Calculated properties

We ran PBEsol on r2SCAN+rVV10 geometries on a short-circuited Mo(110)/HfO2(001)/Mo(110) capacitor with a polar Pca2_1 film (t = 6 cation planes, Mo (bcc) strained to film, abrupt, single-domain, P relative to Fm-3m fluorite) (remark: not checked against measurements; the film is so thin that its interfaces distort its middle) and found that its internal electric field along the film normal (positive along the polarization) is 1.5 MV/cm.

We ran rev-vdW-DF2 on AlI adsorbed on Al-terminated Al3Ta(110) (remark: this method missed its lab check on binding energies; the surface itself rearranges; some starts fell apart, so it may be short-lived) and found that its G_ads (harmonic), 10 Pa, 200 °C is -0.45 eV, its G_ads (harmonic), 10 Pa, 300 °C is -0.20 eV and its G_ads (harmonic), 10 Pa, 400 °C is 0.05 eV.

We ran r2SCAN+rVV10//rev-vdW-DF2 on the splitting of adsorbed AlH(CH3)2 into adsorbed Al(CH3)2 and one hydrogen adatom on the Al-terminated (001) face of theta-phase CuAl2 precovered with copper at an areal density of 21.9 atoms/nm² (in-plane cell area 1.46 nm²) (remark: the same calculation in rev-vdW-DF2 missed its lab check on clean surfaces' barriers; the surface itself rearranges; the layer rearranges into a lower form than its reference; it may split as it lands; the layer has a lower arrangement that the search missed; the barrier may be too high, as the path starts above the reactants' lowest state; counts from the reactant's rearranged layer; the layer is metastable; the top lies below the separated reactants or products) and found that its barrier height from the adsorbed reactant to the transition state is 0.09 eV.

We ran r2SCAN molecular dynamics on a lattice Al atom given an initial recoil energy in Al2O3 (corundum structure, PKA coordinated by 6 O, 190-atom supercell, T = 0 K, recoil away from a neighbor about 3° off that bond axis, 14° from the direction to a bonded neighbor, 61° from the c axis, impact parameter 0.5 Å with the O atom 1.9 Å ahead) (remark: this method missed its lab check in oxides; from the kinematics of one head-on collision with a free atom) and found that its minimum incident Xe ion energy to transfer the threshold displacement energy (any surviving defect) is 50.2 eV and its knock-on threshold Eth (incident electron energy, any stable defect) is 275 keV.

When InGaZnO4 (R3m) containing 3.1×10²¹ cm⁻³ of B_In defects (25% of In sites) (crystalline, Ga and Zn in distinct layers, ordered neutral dopants, lattice constants fixed at pristine r2SCAN values, dopant site symmetry m, SOC neglected) is calculated with TASK on r2SCAN geometries (remark: not checked against measurements; the host is distorted throughout the cell), the valence-band shift ΔEv relative to the undoped crystal, aligned at the host cores is 0.018 eV, the valence-band-edge spectral weight after doping is 86 %, the atom-projected weight of B at the valence band edge EV is 0.0 %, the doping-induced conduction band edge shift (aligned at the host cores) is 0.218 eV, the conduction-band-edge spectral weight after doping is 89 % and the boron character of the conduction band edge is 0.9 %.

We ran r2SCAN+rVV10 with HSE06 band edges on the point defect Al_{Ge} in alpha-GeTe (space group R3m) (remark: this method missed its lab check) and found that its max. stable charge state q is 1 e and its lower limit of the stable charge states is -1 e.

When an isolated neutral O–La atom pair (lowest-energy state found, with respect to the isolated atoms) is calculated with scalar-relativistic Hartree-Fock (remark: not checked against measurements; the basis may hold a barely bound electron too tightly), the interaction potential at an internuclear distance of 0.35 Å is 2301.5 eV.

When the reaction O-H* + HfCl4 → O-HfCl3* + HCl at a full inhibitor layer of 3-hexyne (bound by hexyne + H* → C6H11*; 2.7 per nm²) on a-TiO2 (4.1 OH/nm²) (A = 1.46 nm² per cell) is calculated with rev-vdW-DF2//r2SCAN+rVV10 (remark: not checked against measurements; one patch of a glass that a learned potential made; the separated products may be too high), the reaction energy to the fully separated products, referenced to the separated reactants is -0.30 eV.

We ran LAK on r2SCAN geometries on an O vacancy (charge +1; the missing O was bonded to 1 In and 2 Ga; nearest metals Ga at 2.1 Å, In at 2.1 Å, Ga at 2.6 Å, Ga at 2.9 Å and Ga at 3.4 Å) in amorphous In-Ga oxide (In:Ga = 1:5) (remark: not checked against measurements; a learned potential made the glass; it may ionize in a larger cell; this form is never the stable one in HSE06) and found that its overall ESR hyperfine broadening from In, Ga and H nuclei (standard deviation σ) is 280.3 mT, its RMS field spread σB of the whole In, Ga and H EPR hyperfine pattern about its center of gravity (largest single-nucleus contribution excluded) is 31.1 mT and its spin participation ratio (as a fraction of a cell of about 180 atoms) is 0.072.

When regular O atom near the a-SiO2/a-InGaZnO4 interface (0.8 Å into the amorphous InGaZnO4 from interface 1, total charge +1, reaction: O-H → H on another O, sought towards the channel's middle) is calculated with HSE06 (remark: one path at one site in one model; may include a change elsewhere in the stack; not checked against measurements), the activation energy of the forward reaction is 1.17 eV, the reverse barrier is 0.51 eV and the total-energy change from initial to final state is 0.65 eV.

We ran transition-state theory with Eckart tunneling on ωB97M-V//ωB97X-D3(BJ) on SnCl4 + BH3 → SnHCl3 + BH2Cl (gas-phase ligand exchange) (remark: not checked against measurements; overstated, as the saddle lies below the reactants) and found that its high-pressure-limit log₁₀(reaction efficiency per collision) at 100 °C is -4.7, its high-pressure-limit log₁₀(reaction efficiency per collision) at 200 °C is -4.5, its high-pressure-limit log₁₀(reaction efficiency per collision) at 300 °C is -4.3 and its high-pressure-limit log₁₀(reaction efficiency per collision) at 400 °C is -4.2.

When the reaction H2* + O* → OH* + H* on Mo/Si-terminated tetragonal MoSi2(110) is calculated with RPBE//rev-vdW-DF2, the E_act vs. separately adsorbed reactants is 1.04 eV.

When a Ga atom (bonded to 4 O; 3.53 Å from the defect) at interstitial H (charge -1; as a hydroxyl; nearest metals Zn at 2.3 Å, Ga at 2.3 Å, Ga at 2.5 Å, Ga at 3.2 Å and Zn at 3.3 Å) in amorphous Ga-Zn-O with Ga:Zn = 1:1 is calculated with r²SCAN (remark: such values missed their lab check; a learned potential made the glass; it may ionize in a larger cell; metals trap two of the electrons, and in HSE06 such forms are almost never as stable as charge +1; includes a lasting rearrangement of the glass), the ⁷¹Ga quadrupolar coupling constant C_Q is -14.1 MHz and the ηQ is 0.31.

We ran PW6B95-D3(BJ)//ωB97X-D3(BJ) on the product complex of the gas-phase reaction Ru(C2H5)Cp(CO)2 + SiH(NH2)3 → RuH(C2H5)(CO)2 + Si(NH2)3(cyclo[CHCHCHCHCH]) (singlet; second reactant: a molecular model of a hydride on nitride; surface modeled: silicon nitride) (remark: not checked against measurements) and found that its 298 K enthalpy referenced to the isolated reactants is 112.2 kJ mol⁻¹.

When an O atom (bonded to 3 In and 1 Zn; 3.41 Å from the defect) at an O vacancy (charge 0; the missing O was bonded to 4 In; nearest metals In at 1.7 Å, In at 1.9 Å, In at 2.1 Å, In at 2.6 Å and Zn at 3.2 Å) in amorphous InGaZnO_x (In/Ga/Zn molar ratio 5/1/3) is calculated with LAK on r2SCAN geometries (remark: such values missed their lab check; a learned potential made the glass; it may ionize in a larger cell), the ¹⁷O quadrupolar coupling constant C_Q is -1.94 MHz.

We ran optB88-vdW//rev-vdW-DF2 on IrCl(CO) on Ir(111) (remark: the same calculation in rev-vdW-DF2 missed its lab check) and found that its formation energy E_f with respect to solid iridium and gaseous CH4, H2O, HCl and H2 is 0.71 eV.

When RuAl (space group Pm-3m) is calculated with r²SCAN (remark: not checked against measurements), the bulk Sharvin conductance per unit area in the [001] direction at 300 K is 1.27 ×10¹⁵ S/m².

When the gas-phase dissociative ionization e⁻ + TiCpH2 → TiCpH⁺ + H + 2 e⁻ is calculated with B2GP-PLYP-D3(BJ)//ωB97X-D3(BJ) (remark: not checked against measurements), the thermochemical threshold Eth(0 K) is 8.97 eV.

We ran HSE06 (partly with r2SCAN force constants) + T-matrix and Boltzmann transport on the point defect Pt_{C} in 3C-SiC (space group F-43m) (charge-neutral) (remark: the same calculation in r2SCAN missed its lab check; rough, as it's largely extrapolated to long waves; from a small supercell, whose images affect the defect strongly) and found that its κ_lat(300 K) at a defect concentration of 1×10²¹ cm⁻³ is 38.3 W/mK.

We ran LAK on r2SCAN geometries on a Zn atom (bonded to 4 O; 3.49 Å from the defect) at an O vacancy holding two H (charge +2; as one H on metal and a hydroxyl; the missing O was bonded to 2 In and 2 Ga; nearest metals Ga at 1.8 Å, Ga at 2.2 Å, In at 2.4 Å, In at 2.5 Å and Zn at 3.5 Å) in amorphous InGaZnO_x (In/Ga/Zn molar ratio 4/2/3) (remark: such values missed their lab check; a learned potential made the glass) and found that its nuclear quadrupole coupling constant C_Q of ⁶⁷Zn is 18.8 MHz.

We ran rev-vdW-DF2//r2SCAN+rVV10 on atomic O adsorbed on diamond(100)-(2×1), with one H on each dimer atom (coverage 0.99 per nm², reacted: OH (with H from the surface, on C)) (remark: not checked against measurements) and found that its adsorption energy of the reacted state relative to the gas-phase molecule (negative if exothermic) is -4.76 eV and its reactive adsorption energy (against half a free O2 molecule) is -1.68 eV.

We ran r2SCAN + T-matrix and Boltzmann transport on the point defect Au_{Ga} in ZnInGaO4 (space group R3m) (ordered structure, neutral defects, concentration 1 × 10²⁰ cm⁻³, directionally averaged) (remark: this method missed its lab check; the real, disordered material conducts heat much less well) and found that its κ_lat at 300 K with boundary scattering (L = 20 nm) is 4.67 W/mK, its κ_lat at 300 K with boundary scattering (L = 100 nm) is 7.31 W/mK and its κ_lat at 300 K with boundary scattering (L = 1000 nm) is 11.6 W/mK.

We ran PBEsol on monoclinic HfO2, space group P21/c, doped with indium (12.5% of cation sites) and containing 3.12% compensating oxygen vacancies (fully relaxed, single Hf28In4O62 SQS) (remark: not checked against measurements) and found that its E − E_Pca2_1 is -52.0 meV per formula unit.

We ran harmonic transition-state theory on RPBE//rev-vdW-DF2 on the elementary step CH3CH2CH2CH3* + * → CH3CH2CH2CH2* + H* on Rh(111) (remark: the reactant is unbound in this method, so this means little) and found that its log10 k_fwd (s⁻¹) at 200 °C is 4.6, its log10 k_fwd (s⁻¹) at 300 °C is 6.0 and its log10 k_fwd (s⁻¹) at 400 °C is 6.9.